Simulation summary

DFT (PBEsol) gives Ba2YSnO6 (Fm-3m) an average DOS within approximately ±0.4 eV of the Fermi level of 0.778 states/eV per atom, a shear modulus (VRH average) of 61.14 GPa, a polycrystalline Young's modulus (Hill) of 158.0 GPa, a single-crystal elastic constant C11 of 250.1 GPa, a single-crystal elastic constant C12 of 64.84 GPa and a single-crystal elastic constant C44 of 46.01 GPa.
DFT (r2SCAN) predicts that a Co-for-Al substitution (CoAl) in Gd3AlO (C222) (on 1 of 6 sublattice sites) has an average DOS within approximately ±0.4 eV of the Fermi level of 0.526 states/eV per atom, a spin polarization near the Fermi level of -3.64 %, a total spin magnetic moment of the cell of 1.417 μ_B and a largest local spin magnetic moment μ_spin of 7.103 μ_B.
hybrid DFT (HSE06) gives a neutral Au-on-Sc antisite defect (AuSc) (14-fold site) in Sc3CoAu2 (P4/mmm) (calculated in a cell of 24 atoms) an average DOS within approximately ±0.4 eV of the Fermi level of 0.397 states/eV per atom, a spin polarization near the Fermi level of 17.15 %, a total spin magnetic moment of the cell of 1.735 μ_B and a largest local spin magnetic moment μ_spin of 1.650 μ_B.
HISS predicts that a neutral Y-on-In antisite defect (YIn) (next to 6 Rh) in Y2Rh3PdIn2 (P3m1) (calculated in a cell of 32 atoms) has an average DOS within approximately ±0.4 eV of the Fermi level of 0.420 states/eV per atom.
hybrid DFT (HSE06) predicts that a neutral vacant Sn site (VSn) (site 2 of 3) in InAuNiSn (P3m1) (calculated in a cell of 36 atoms) has an average DOS within approximately ±0.4 eV of the Fermi level of 0.329 states/eV per atom.
DFT (r2SCAN) gives Ta2Pd9Au (P4/mmm) an average DOS within approximately ±0.4 eV of the Fermi level of 0.277 states/eV per atom.
hybrid DFT (HSE06) gives NbWMo2C2 (P2_1) an average DOS within approximately ±0.4 eV of the Fermi level of 0.384 states/eV per atom.
DFT (PBEsol) predicts that VPd9Al2 (P4/mmm) has an average DOS within approximately ±0.4 eV of the Fermi level of 0.666 states/eV per atom.
vdW-DF-cx gives a neutral Rh vacancy in Sr3Rh2Cu (R-3c) (24-atom cell) an average DOS within approximately ±0.4 eV of the Fermi level of 0.577 states/eV per atom.
r2SCAN+rVV10 predicts that a neutral vacant Mo site (Va_Mo) in VMoMn4 (F-43m) (calculated in a cell of 24 atoms) has an average DOS within approximately ±0.4 eV of the Fermi level of 1.268 states/eV per atom.
DFT (r2SCAN) predicts that BaRh2Si2 (P2_1/c) has an average DOS within approximately ±0.4 eV of the Fermi level of 0.310 states/eV per atom.
HSE12s predicts that Zn substituting for Ni in Ni4Si (I4/m) (6.25% Zn) has an average DOS within approximately ±0.4 eV of the Fermi level of 0.507 states/eV per atom.
DFT (PBEsol) gives a Mo-for-Os substitution (MoOs) in GdOs2Si2 (I4/mmm) (on 1 of 10 sublattice sites) an average DOS within approximately ±0.4 eV of the Fermi level of 0.634 states/eV per atom, a spin polarization near the Fermi level of -7.19 %, a total spin magnetic moment of the cell of 35.25 μ_B and a largest local spin magnetic moment μ_spin of 6.999 μ_B.
DFT (r2SCAN) predicts that a Sn-for-Mn substitution (SnMn) (3-fold site) in Mn23C6 (Fm-3m) (on 1 of 23 sublattice sites) (remark: doubtful: the cells may be in different spin or electronic states, so their differences needn't come from the stated change) has an average DOS within approximately ±0.4 eV of the Fermi level of 0.614 states/eV per atom, a spin polarization near the Fermi level of -9.06 % and a total spin magnetic moment of the cell of 2.852 μ_B.
DFT (r2SCAN) gives a Si-for-Ga substitution (Si_Ga) in V2Ni9Ga (P4/mmm) (on 1 of 4 sublattice sites) an average DOS within approximately ±0.4 eV of the Fermi level of 0.821 states/eV per atom, a spin polarization near the Fermi level of 37.32 % and a largest local spin magnetic moment μ_spin of 0.576 μ_B.
DFT (LDA) predicts that Ni3Cu3Al2 (P3m1) has an average DOS within approximately ±0.4 eV of the Fermi level of 0.829 states/eV per atom, a spin polarization near the Fermi level of -28.72 % and a largest local spin magnetic moment μ_spin of 0.529 μ_B.
r2SCAN+rVV10 gives an As-for-Si substitution (AsSi) in TiRuSi (Pnma) (on 1 of 8 sublattice sites) an average DOS within approximately ±0.4 eV of the Fermi level of 0.473 states/eV per atom.
DFT (r2SCAN) gives Y2Sc2CSb2 (I4/mmm) an average DOS within approximately ±0.4 eV of the Fermi level of 0.700 states/eV per atom.
hybrid DFT (HSE06) predicts that Sc2Co3RhSn2 (Fmmm) has an average DOS within approximately ±0.4 eV of the Fermi level of 0.269 states/eV per atom, a spin polarization near the Fermi level of 8.82 %, a shear modulus (VRH average) of 69.90 GPa, a polycrystalline Young's modulus (Hill) of 171.9 GPa, a largest local spin magnetic moment μ_spin of 1.471 μ_B and a mixing enthalpy with respect to P4/mmm ScCo2Sn and P4/mmm ScRh2Sn of -36.65 meV per atom.
DFT (r2SCAN) gives an Al-for-B substitution (AlB) (site 3 of 3) in Ti2B3 (C2/c) (on 1 of 30 sublattice sites) an average DOS within approximately ±0.4 eV of the Fermi level of 0.304 states/eV per atom.
DFT (r2SCAN) predicts that La3TiBi5 (P63/mcm) (remark: doubtful) has an average DOS within approximately ±0.4 eV of the Fermi level of 0.343 states/eV per atom.
MS0 gives U2Ir2Sn (P4/mbm) an average DOS within approximately ±0.4 eV of the Fermi level of 1.917 states/eV per atom, a spin polarization near the Fermi level of 49.83 % and a largest local spin magnetic moment μ_spin of 0.933 μ_B.
DFT (PBEsol) predicts that TiPt3Ag2 (P2/m) has an average DOS within approximately ±0.4 eV of the Fermi level of 0.448 states/eV per atom.
DFT (PBEsol) predicts that a Hf-for-Ti substitution (HfTi) (site 1 of 2) in NbTi3O8 (C2/m) (on 1 of 12 sublattice sites) has an average DOS within approximately ±0.4 eV of the Fermi level of 0.461 states/eV per atom.